{"formula": "MoBr4* dissociation to MoBr3* + Br* on Al/Mo(110) with 14.3 Al atoms/nm²", "case": "surface cell area 1.12 nm²", "xc": "rev-vdW-DF2", "remark": "this method missed its lab check on clean surfaces' barriers; the clean surface's value is doubtful", "transition-state energy relative to that on the clean surface, both referenced to the gas phase [eV]": 2.79}
{"formula": "gas-phase ligand-exchange reaction InF3 + SiH2Cl2 → InHF2 + SiHCl2F", "xc": "r2SCAN-D4//ωB97X-D3(BJ)", "remark": "not checked against measurements", "ΔrH(298 K) [kJ/mol]": -129.9}
{"formula": "the aqueous cleavage of the Si-O bond of Si(OSiH3)(OH)2-OSiH3 (a cluster model of SiO2) by F⁻", "case": "4 further explicit waters, etchant at 1 mol/L, associative path", "xc": "ωB97M-V/SMD//B3LYP-D4", "remark": "this method missed its lab check", "Gibbs free energy of the reactant complex relative to the separated reactants at 25 °C [kJ/mol]": 11.8, "free energy of the Si–F bond-forming transition state TS1 relative to the isolated reactants at 25 °C [kJ/mol]": 34.9, "free energy ΔG of the reaction intermediate referenced to infinitely separated reactants (adduct, 25 °C) [kJ/mol]": 20.7, "ΔG(isolated reactants → transition state 2) for cleavage of the Si–O bond at 25 °C [kJ/mol]": 59.4, "ΔG(separated reactants → product complex) at 25 °C [kJ/mol]": 27.7}
{"formula": "a-InGaZnO (In:Ga:Zn = 10:1:1)", "case": "O atom (bonded to 3 In and 1 Zn; 3.86 Å from the defect) at interstitial H (charge +1; as a hydroxyl; nearest metals Zn at 2.5 Å, In at 2.7 Å, In at 2.8 Å, In at 2.8 Å and In at 3.4 Å)", "xc": "r2SCAN", "remark": "not checked against measurements; a learned potential made the glass; without the cell's charged background, about 0.2 eV higher per unit of positive charge; with the core hole its sign may differ", "initial-state ΔBE(O 1s) vs. the O mean in the defect-free film [eV]": -0.44, "ΔEB(O 1s, initial state) with respect to the same site in the defect-free cell [eV]": 0.03}
{"formula": "amorphous oxide of In and Ga in the atomic ratio 1:5", "case": "Ga atom (bonded to 4 O and 1 H; to 4 O without the defect; 1.76 Å from the defect) at an O vacancy holding one H (charge +1; as H on metal; the missing O was bonded to 3 Ga; nearest metals Ga at 1.8 Å, Ga at 2.0 Å, Ga at 2.1 Å, Ga at 3.1 Å and Ga at 3.6 Å)", "xc": "r2SCAN", "remark": "such values missed their lab check; a learned potential made the glass", "⁷¹Ga quadrupolar coupling constant C_Q [MHz]": -20.2, "EFG asymmetry parameter η": 0.50}
{"formula": "amorphous oxide of In and Zn in the atomic ratio 2:1", "case": "O atom (neighbours In at 2.06 Å (which has 5 O), In at 2.12 Å (5 O), In at 2.20 Å (6 O); 2.85 Å from the defect) at interstitial H (charge -1; as H on metal; nearest metals In at 2.0 Å, In at 2.1 Å, In at 2.8 Å, In at 3.0 Å and Zn at 3.0 Å)", "xc": "r2SCAN", "remark": "not checked against measurements; a learned potential made the glass; usually not the lowest form at this charge; includes a lasting rearrangement of the glass; without the cell's charged background, about 0.2 eV higher per unit of positive charge; with the core hole its sign may differ", "initial-state ΔBE(O 1s) vs. the O mean in the defect-free film [eV]": -0.37, "ΔEB(O 1s, initial state) with respect to the same site in the defect-free cell [eV]": -0.32}
{"formula": "PtAl2", "sg": "Fm-3m", "case": "Cu migration by the vacancy mechanism, on Al's site, paired with a vacancy of Al, rich limits set by the pure elements or spontaneous vacancies, ignoring other compounds", "xc": "optB86b-vdW on r2SCAN geometries", "remark": "the same calculation in r2SCAN missed its lab check; diffusion in real samples may be far faster", "Pt-rich activation energy for diffusion via equilibrium vacancies [eV]": 1.88, "Al-rich activation energy for diffusion via equilibrium vacancies [eV]": 3.20}
{"formula": "a-SiCN:H with 21 at.% H (modeled as Si46N32C26H28)", "case": "reaction Si-H + H2 → Si-H + H2 of one molecule with one Si-H bond, averaged over 3 representative bonds", "xc": "PBE0-D3(BJ) on r2SCAN+rVV10 geometries", "remark": "the same calculation in r2SCAN+rVV10 missed its lab check on reaction energies; the glass is a bond-switching model; this glass's gap and easiest reactions may be those of defects; an exchange, so it measures only a rearrangement of the glass", "E_products − E_reactants (free molecule and empty glass as reactants, byproduct removed to the gas phase) [eV]": 0.00}
{"formula": "clean (001)-oriented slab of monoclinic WO3", "case": "ligand transfer O* + SO2Cl2 → O-SO2Cl* + Cl*, which hands Cl to a top W atom (originally bonded to 5 O), 1.08 nm² surface cell", "xc": "transition-state theory on rev-vdW-DF2//r2SCAN+rVV10", "remark": "not checked against measurements", "log10(rate/s⁻¹) per free site, from the gas at 1 Torr and 150 °C": -13.6, "log10(rate/s⁻¹) per free site, from the gas at 1 Torr and 250 °C": -10.9, "log10(rate/s⁻¹) per free site, from the gas at 1 Torr and 350 °C": -9.1, "base-10 logarithm of the forward rate constant in s⁻¹ at 150 °C, with the adsorbed state as the initial state": -8.0, "base-10 logarithm of the forward rate constant in s⁻¹ at 250 °C, with the adsorbed state as the initial state": -4.1, "base-10 logarithm of the forward rate constant in s⁻¹ at 350 °C, with the adsorbed state as the initial state": -1.4}
{"formula": "gaseous SiH3Me", "case": "name: methylsilane", "xc": "binary-encounter-Bethe (BEB) theory on G0W0 levels//ωB97X-D3(BJ)", "remark": "this method missed its lab check", "maximum total EI cross section [Å²]": 7.76}
{"formula": "water-phase oxidation of Si-H in the SiGe model cluster SiH(GeH3)2-H by H2O2 with HCl", "case": "one-step oxidation mechanism, with 3 additional explicit waters, etchant as a preformed complex at 1 M", "xc": "r2SCAN-D4/SMD//B3LYP-D4", "remark": "this method missed its lab check", "Gibbs free energy of the reactant complex relative to the separated reactants at 25 °C [kJ/mol]": 31.5, "TS free energy vs. isolated reactants (Si-O and H-O made, Si-H and O-O broken, with H transfer) at 25 °C [kJ/mol]": 86.5, "ΔG(separated reactants → product complex) at 25 °C [kJ/mol]": -401.1}
{"formula": "the first intermediate in the aqueous cleavage of the Ge-Ge bond of Ge(GeH3)(OH)F-GeH3 (a cluster model of germanium) by OH⁻", "case": "3 further explicit waters, etchant at 1 mol/L, associative path; at this point: adduct", "xc": "B3LYP-D4/C-PCM", "Ge-Ge bond distance (bond to the leaving group) [Å]": 2.438}
{"formula": "α-cristobalite SiO2(101) with 4.9 single Si-OH groups per nm²", "case": "reaction O-Ni(iPr-amd)* + N2H4 → O-Ni(NHNH2)* + HiPr-amd (co-reactant's ligand exchange; following O-H* + Ni(iPr-amd)2 → O-Ni(iPr-amd)* + HiPr-amd; the grafted Ni is bonded to one O and one OH of the surface; iPr-amd = N,N'-diisopropylacetamidinato), 1.63 nm² surface cell", "xc": "transition-state theory on RPBE//r2SCAN+rVV10", "remark": "r2SCAN+rVV10 missed its lab check on barriers; a higher saddle may lie on the way; a spin crossing wasn't calculated; the products lie above the transition state; the reference surface isn't in its lowest form; the reference surface relaxed to a lower form; the surface rearranged as it relaxed", "log10(rate/s⁻¹) per free site from the gas at 1 Torr, 100 °C": 4.2, "log10(rate/s⁻¹) per free site from the gas at 1 Torr, 200 °C": 3.5, "log10(rate/s⁻¹) per free site from the gas at 1 Torr, 300 °C": 3.1, "log10(rate/s⁻¹) per free site from the gas at 1 Torr, 400 °C": 2.8, "base-10 logarithm of the rate constant (s⁻¹) at 100 °C, with the adsorbed state as the initial state": 7.0, "base-10 logarithm of the rate constant (s⁻¹) at 200 °C, with the adsorbed state as the initial state": 8.3}
{"formula": "NbSi2", "sg": "P6222, #180", "case": "isolated [0001] wire in vacuum, 0.87 nm in diameter,, longitudinal transport at 300 K, one 27-atom Nb9Si18 unit per period", "xc": "RPBE on rescaled r2SCAN geometries", "remark": "not checked against measurements; partly reconstructed from the ideal cut; functionals differ widely on its moments; very sensitive to the Fermi level", "conductance in the ballistic limit [G₀]": 1.48, "specific ballistic conductance Gb/A [×10¹⁵ S/m²]": 0.188, "per-area ballistic conductance ratio (G/A)/(G/A)_bulk": 0.553, "conductivity relative to bulk at the same constant relaxation time": 0.126}
{"formula": "wurtzite AlN with Zn on 8.33% of the cation sites and Hf on 8.33% of the cation sites", "case": "(0001) film at +3% biaxial strain, one quasi-random Al40Zn4Hf4N48 cell, uniform polarization reversal through the layered hexagonal structure", "xc": "LDA", "remark": "the same calculation in r2SCAN+rVV10 missed its lab check; real films switch at far lower fields", "forward-switching intrinsic Ec, from the steepest gradient of the energy–polarization path [MV/cm]": 15.8, "intrinsic coercive field from the maximum slope of the switching path, backward [MV/cm]": 16.2}
{"formula": "amorphous Ga-Zn oxide (Ga:Zn = 1:2)", "case": "Ga atom (bonded to 4 O; 3.02 Å from the defect) at an O vacancy holding one H (charge +1; as H on metal; the missing O was bonded to 1 Ga and 3 Zn; nearest metals Zn at 1.8 Å, Zn at 1.9 Å, Zn at 2.8 Å, Ga at 3.0 Å and Zn at 3.2 Å)", "xc": "r2SCAN", "remark": "such values missed their lab check; a learned potential made the glass; includes a lasting rearrangement of the glass", "⁷¹Ga quadrupolar coupling constant C_Q [MHz]": 16.8, "EFG asymmetry parameter η": 0.60}